Relaxed structures from a DFT study of these cases:
- the Zr-S pair (Zr on Cu's site and S on Cu's site) in Cu (Fm-3m); 108-site supercell
- Zr on Cu's site in Cu (Fm-3m); 108-site supercell
- S on Cu's site in Cu (Fm-3m); 108-site supercell

They can include metastable forms, forms that only their symmetry keeps from distorting, and reference structures, such as a clean host or a free molecule. Many lattices were held, and may come from another functional. Learned potentials proposed many of the starting structures, and made any amorphous part.

A supercell with Zr in place of Cu and S in place of Cu (106 Cu, 1 S and 1 Zr atoms), relaxed in r2SCAN:
108
Lattice="0 0 10.7158 10.7158 0 0 0 10.7158 0" pbc="T T T"
Cu 3.585 0.006 0
Cu 10.675 0.019 0
Cu 1.789 1.784 0
Cu 5.355 1.79 0
Cu 8.994 1.863 0
Cu 0.034 3.601 0
Cu 3.567 3.577 0
Cu 7.139 3.559 0
Cu 8.918 5.323 0
Cu 1.794 5.351 0
Cu 5.361 5.355 0
Cu 0.056 7.093 0
Cu 3.544 7.111 0
Cu 7.12 7.18 0
S 9.1 8.706 0
Cu 1.817 8.944 0
Cu 5.28 8.869 0
Zr 7.316 10.548 0
Cu 1.782 0.007 1.781
Cu 0.03 1.817 1.809
Cu 3.57 1.789 1.786
Cu 7.151 1.822 1.831
Cu 1.802 3.573 1.787
Cu 5.352 3.573 1.787
Cu 8.939 3.588 1.806
Cu 0.012 5.349 1.793
Cu 3.57 5.343 1.787
Cu 7.136 5.36 1.783
Cu 1.794 7.134 1.794
Cu 5.327 7.114 1.809
Cu 8.922 7.116 1.834
Cu 0.022 8.94 1.83
Cu 3.556 8.922 1.805
Cu 5.324 10.707 1.83
Cu 9.02 0.094 1.991
Cu 7.055 8.84 1.99
Cu 0.061 0.012 3.634
Cu 3.55 0.012 3.584
Cu 7.131 0.013 3.591
Cu 1.804 1.802 3.576
Cu 5.343 1.8 3.578
Cu 8.942 1.853 3.639
Cu 0.025 3.585 3.579
Cu 3.57 3.573 3.57
Cu 7.131 3.594 3.586
Cu 1.794 5.35 3.572
Cu 5.34 5.34 3.576
Cu 8.941 5.349 3.577
Cu 0.014 7.13 3.577
Cu 3.558 7.121 3.579
Cu 7.131 7.083 3.635
Cu 1.794 8.919 3.577
Cu 5.293 8.917 3.636
Cu 8.942 8.92 3.636
Cu 1.818 0.011 5.358
Cu 5.339 0.018 5.358
Cu 8.932 0.023 5.358
Cu 0.031 1.813 5.358
Cu 3.569 1.804 5.358
Cu 7.124 1.804 5.358
Cu 1.803 3.58 5.358
Cu 5.338 3.574 5.358
Cu 8.94 3.612 5.358
Cu 3.563 5.341 5.358
Cu 7.132 5.326 5.358
Cu 0.021 5.353 5.358
Cu 1.791 7.124 5.358
Cu 5.33 7.113 5.358
Cu 8.946 7.113 5.358
Cu 0.031 8.914 5.358
Cu 3.534 8.92 5.358
Cu 7.122 8.928 5.358
Cu 0.061 0.012 7.082
Cu 3.55 0.012 7.132
Cu 7.131 0.013 7.124
Cu 1.804 1.802 7.14
Cu 5.343 1.8 7.138
Cu 8.942 1.853 7.077
Cu 0.025 3.585 7.137
Cu 3.57 3.573 7.146
Cu 7.131 3.594 7.13
Cu 1.794 5.35 7.144
Cu 5.34 5.34 7.14
Cu 8.941 5.349 7.138
Cu 0.014 7.13 7.139
Cu 3.558 7.121 7.137
Cu 7.131 7.083 7.081
Cu 1.794 8.919 7.139
Cu 5.293 8.917 7.079
Cu 8.942 8.92 7.08
Cu 9.02 0.094 8.725
Cu 7.055 8.84 8.726
Cu 1.782 0.007 8.935
Cu 0.03 1.817 8.907
Cu 3.57 1.789 8.93
Cu 7.151 1.822 8.885
Cu 1.802 3.573 8.929
Cu 5.352 3.573 8.929
Cu 8.939 3.588 8.91
Cu 0.012 5.349 8.922
Cu 3.57 5.343 8.929
Cu 7.136 5.36 8.933
Cu 1.794 7.134 8.922
Cu 5.327 7.114 8.907
Cu 8.922 7.116 8.881
Cu 0.022 8.94 8.886
Cu 3.556 8.922 8.91
Cu 5.324 10.707 8.886

A supercell with Zr in place of Cu and S in place of Cu (106 Cu, 1 S and 1 Zr atoms), relaxed in r2SCAN:
108
Lattice="0 0 10.7158 10.7158 0 0 0 10.7158 0" pbc="T T T"
S 3.973 0 0
Zr 7.128 0 0
Cu 10.712 0 0
Cu 1.764 1.809 0
Cu 5.318 1.945 0
Cu 8.994 1.85 0
Cu 0.015 3.609 0
Cu 3.533 3.632 0
Cu 7.161 3.575 0
Cu 1.766 5.358 0
Cu 5.368 5.358 0
Cu 8.929 5.358 0
Cu 0.015 7.107 0
Cu 3.533 7.084 0
Cu 7.161 7.141 0
Cu 5.318 8.771 0
Cu 1.764 8.907 0
Cu 8.994 8.865 0
Cu 1.764 0 1.809
Cu 0.022 1.8 1.8
Cu 3.549 1.83 1.83
Cu 1.779 3.583 1.798
Cu 5.348 3.614 1.818
Cu 8.95 3.591 1.804
Cu 0.003 5.358 1.797
Cu 3.555 5.358 1.808
Cu 7.16 5.358 1.792
Cu 1.779 7.133 1.798
Cu 5.348 7.102 1.818
Cu 8.95 7.125 1.804
Cu 0.022 8.916 1.8
Cu 3.549 8.886 1.83
Cu 5.318 0 1.945
Cu 8.994 0 1.85
Cu 7.147 1.869 1.869
Cu 7.147 8.847 1.869
Cu 0.015 0 3.609
Cu 3.533 0 3.632
Cu 7.161 0 3.575
Cu 1.779 1.798 3.583
Cu 5.348 1.818 3.614
Cu 8.95 1.804 3.591
Cu 0.004 3.58 3.58
Cu 3.558 3.592 3.592
Cu 7.154 3.608 3.608
Cu 1.773 5.358 3.582
Cu 5.355 5.358 3.591
Cu 8.945 5.358 3.583
Cu 0.004 7.136 3.58
Cu 3.558 7.124 3.592
Cu 7.154 7.107 3.608
Cu 1.779 8.918 3.583
Cu 5.348 8.898 3.614
Cu 8.95 8.912 3.591
Cu 1.766 0 5.358
Cu 5.368 0 5.358
Cu 8.929 0 5.358
Cu 0.003 1.797 5.358
Cu 3.555 1.808 5.358
Cu 7.16 1.792 5.358
Cu 1.773 3.582 5.358
Cu 5.355 3.591 5.358
Cu 8.945 3.583 5.358
Cu 0 5.358 5.358
Cu 3.558 5.358 5.358
Cu 7.157 5.358 5.358
Cu 1.773 7.134 5.358
Cu 5.355 7.125 5.358
Cu 8.945 7.133 5.358
Cu 0.003 8.919 5.358
Cu 3.555 8.908 5.358
Cu 7.16 8.923 5.358
Cu 0.015 0 7.107
Cu 3.533 0 7.084
Cu 7.161 0 7.141
Cu 1.779 1.798 7.133
Cu 5.348 1.818 7.102
Cu 8.95 1.804 7.125
Cu 0.004 3.58 7.136
Cu 3.558 3.592 7.124
Cu 7.154 3.608 7.107
Cu 1.773 5.358 7.134
Cu 5.355 5.358 7.125
Cu 8.945 5.358 7.133
Cu 0.004 7.136 7.136
Cu 3.558 7.124 7.124
Cu 7.154 7.107 7.107
Cu 1.779 8.918 7.133
Cu 5.348 8.898 7.102
Cu 8.95 8.912 7.125
Cu 5.318 0 8.771
Cu 7.147 1.869 8.847
Cu 7.147 8.847 8.847
Cu 1.764 0 8.907
Cu 8.994 0 8.865
Cu 0.022 1.8 8.916
Cu 3.549 1.83 8.886
Cu 1.779 3.583 8.918
Cu 5.348 3.614 8.898
Cu 8.95 3.591 8.912
Cu 0.003 5.358 8.919
Cu 3.555 5.358 8.908
Cu 7.16 5.358 8.923
Cu 1.779 7.133 8.918
Cu 5.348 7.102 8.898
Cu 8.95 7.125 8.912
Cu 0.022 8.916 8.916
Cu 3.549 8.886 8.886

A supercell with Zr in place of Cu and S in place of Cu (106 Cu, 1 S and 1 Zr atoms), relaxed in r2SCAN:
108
Lattice="0 0 10.7158 10.7158 0 0 0 10.7158 0" pbc="T T T"
Cu 1.8 1.785 0.013
Cu 5.276 1.86 0.014
Cu 9 1.856 0.022
Cu 0.035 3.607 0.007
Cu 3.545 3.609 0
Cu 7.141 3.569 0.003
Cu 1.79 5.362 0
Cu 5.358 5.364 0
Cu 8.929 5.371 0.013
Cu 0.037 7.117 0
Cu 3.539 7.111 0.002
Cu 7.139 7.158 0.001
Cu 5.277 8.849 0
Cu 9.004 8.848 0.014
Cu 1.792 8.93 0
Cu 3.586 10.711 0.001
Zr 7.131 10.703 0.02
Cu 10.713 10.713 0.003
Cu 0.031 1.8 1.802
Cu 3.553 1.801 1.804
Cu 1.795 3.587 1.79
Cu 5.341 3.601 1.797
Cu 8.943 3.603 1.802
Cu 0.016 5.367 1.79
Cu 3.563 5.363 1.792
Cu 7.138 5.365 1.782
Cu 1.791 7.135 1.792
Cu 5.335 7.122 1.798
Cu 8.945 7.125 1.804
Cu 0.029 8.913 1.797
Cu 3.55 8.907 1.798
Cu 1.793 10.71 1.782
Cu 7.132 1.864 1.863
Cu 7.134 8.844 1.864
Cu 5.272 10.706 1.864
Cu 9.008 10.704 1.863
Cu 1.795 1.795 3.573
Cu 5.334 1.8 3.586
Cu 8.946 1.803 3.552
Cu 0.018 3.59 3.565
Cu 3.565 3.585 3.574
Cu 7.137 3.611 3.599
Cu 1.791 5.363 3.573
Cu 5.344 5.362 3.574
Cu 8.938 5.367 3.573
Cu 0.013 7.137 3.574
Cu 3.563 7.134 3.574
Cu 7.136 7.109 3.602
Cu 1.79 8.916 3.574
Cu 5.335 8.907 3.589
Cu 8.944 8.906 3.586
Cu 0.039 10.709 3.599
Cu 3.538 10.708 3.602
Cu 7.137 10.709 3.55
Cu 0.041 1.798 5.32
Cu 7.116 1.781 5.33
Cu 8.942 3.613 5.32
Cu 8.925 10.688 5.33
Cu 3.563 1.792 5.35
Cu 1.792 3.584 5.354
Cu 5.344 3.584 5.354
Cu 0.012 5.364 5.354
Cu 3.565 5.361 5.353
Cu 7.136 5.361 5.358
Cu 1.789 7.137 5.353
Cu 5.343 7.132 5.352
Cu 8.936 7.135 5.35
Cu 0.012 8.916 5.354
Cu 3.56 8.915 5.352
Cu 7.137 8.928 5.354
Cu 1.789 10.708 5.358
Cu 5.356 10.709 5.354
S 8.977 1.833 6.986
Cu 1.815 1.794 7.138
Cu 5.321 1.799 7.128
Cu 0.027 3.599 7.141
Cu 3.565 3.589 7.138
Cu 7.121 3.623 7.119
Cu 1.791 5.363 7.137
Cu 5.341 5.364 7.136
Cu 8.938 5.386 7.138
Cu 0.017 7.136 7.138
Cu 3.561 7.132 7.135
Cu 7.132 7.113 7.113
Cu 1.792 8.912 7.136
Cu 5.331 8.903 7.12
Cu 8.943 8.892 7.128
Cu 0.051 10.693 7.119
Cu 3.541 10.704 7.113
Cu 7.117 10.689 7.163
Cu 3.553 1.8 8.926
Cu 7.134 1.859 8.88
Cu 1.791 3.584 8.925
Cu 5.345 3.594 8.92
Cu 0.012 5.362 8.925
Cu 3.565 5.362 8.925
Cu 7.142 5.363 8.934
Cu 1.79 7.136 8.925
Cu 5.339 7.124 8.918
Cu 8.944 7.125 8.926
Cu 0.022 8.916 8.92
Cu 3.552 8.911 8.918
Cu 7.141 8.856 8.859
Cu 1.792 10.714 8.934
Cu 5.284 10.712 8.859
Cu 9.003 10.706 8.88
Cu 0.049 1.801 8.952
Cu 8.945 3.621 8.952
